Calculated properties

According to Boltzmann equation in r2SCAN, AgCuZnSiTe4 [#82] (temperature: 300) has a r2SCAN direction-averaged lattice thermal conductivity κL at 300 K of 3.25 W m-1 K-1, a minimum principal component of κph(300 K) from the BTE at the r²SCAN level of 2.91 W m-1 K-1, a r2SCAN Boltzmann-transport lattice thermal conductivity anisotropy (highest/lowest direction) at 300 K of 1.17, an average phonon linewidth-to-frequency ratio at 300 K from the Boltzmann transport equation with r2SCAN of 1.97 % and an off-diagonal fraction κOD/κL at 300 K (BTE, r2SCAN) of 2.79 %.

At the Boltzmann equation in r2SCAN level, Cu2CdSiS4 [#121] (temperature: 300) shows a r2SCAN direction-averaged lattice thermal conductivity κL at 300 K of 4.1 W m-1 K-1, a minimum principal component of κph(300 K) from the BTE at the r²SCAN level of 3.39 W m-1 K-1, a r2SCAN Boltzmann-transport lattice thermal conductivity anisotropy (highest/lowest direction) at 300 K of 1.31, an average phonon linewidth-to-frequency ratio at 300 K from the Boltzmann transport equation with r2SCAN of 3.36 % and an off-diagonal fraction κOD/κL at 300 K (BTE, r2SCAN) of 3.37 %.